Calculated properties

gaseous SnH(OMe), name: hydrido(methoxo)tin by ωB97X-D3(BJ) → distance from the tin centre to a ligand hydrogen atom 1.784 Å, tin–oxygen distance 1.964 Å, H–Sn–O interatomic angle 94 deg
gaseous RhCp(cod), name: (1,5-cyclooctadiene)(cyclopentadienyl)rhodium by ωB97M-V without VV10//ωB97X-D3(BJ) → electric dipole moment 0.11 D
amorphous SiO2 with 4.1 OH per 100 Å² of surface, MoO2Cl2 adsorbed on a full inhibitor layer of (dimethylamino)trimethylsilane (bound by SiMe3(NMe2) + H* → SiC3H9* + C2H7N; 2.8 per nm²), less one molecule per cell,, surface cell area 1.45 nm² by r²SCAN+rVV10 (remark: one patch of a glass that a learned potential made; the slab has a lower form) → shortest adsorbate–surface Mo–O distance (Mo of the adsorbate, O of the surface) 2.41 Å, precursor Mo height above the top non-hydrogen atom of the undisturbed layer 0.1 Å, net charge of the adsorbed molecule by Bader charge analysis -0.07 e
Ru(CO)3 adsorbed on Ru/Si-terminated CsCl-type RuSi(110) by rev-vdW-DF2 (remark: this method missed its lab check) → formation energy relative to Ru(s), CH4(g), H2O(g) and H2(g) 4.31 eV
α-AlF3(01-12) carrying one AlF3 adspecies, ligand transfer F* + NbCl5 → Cl* + NbFCl4, which hands Cl to the added Al atom (originally bonded to 5 F), 1.92 nm² supercell by transition-state theory on rev-vdW-DF2//r²SCAN+rVV10 (remark: r2SCAN+rVV10 missed its lab check on barriers; a higher saddle may lie on the way; a lower path may exist; the barrier may be largely the molecule's release from another site; the products lie above the transition state) → log10 of the rate per empty site in s⁻¹ for gas-phase reactant at 1 Torr crossing the barrier at 350 °C 0.0, log10 of the surface reaction rate constant in s⁻¹ at 150 °C, from the adsorbed state -3.8, log10 of the surface reaction rate constant in s⁻¹ at 250 °C, from the adsorbed state -0.6, log10 of the surface reaction rate constant in s⁻¹ at 350 °C, from the adsorbed state 1.6
a-InGaZnO4 cooled at a rate of 270 × 10¹² K/s, O atom (bonded to 2 Ga and 1 Zn at 1.81 to 1.97 Å), quenched, defect-free, sample ID 6 by LAK on r²SCAN geometries (remark: such values missed their lab check; a learned potential made the glass) → oxygen-17 quadrupolar coupling C_Q 4.97 MHz
Ni2Si [Pnma], (101) surface plane, outer planes as cut: Ni/Ni/Si/Ni at depths of 0.0/0.1/0.3/0.6 Å, axes: 5.0 × 3.7 × 7.0 Å by RPBE//rev-vdW-DF2 (remark: not checked against measurements) → surface energy γ (at mid-range chemical potentials) 2.2 J/m^2
O interstitial in amorphous Ga-Zn-O (Ga:Zn = 5:1), at a site where it rests at charge 0 as a peroxide ion, with O bonded to Ga at 1.89 Å, and O bonded to Ga at 1.93 Å, Ga at 1.96 Å by HSE06 (remark: a learned potential made the glass; not checked against measurements, and a related check on crystals missed; the RPA puts such levels lower in energy; one site in one model) → (0/−2) level's depth below the conduction band minimum 1.31 eV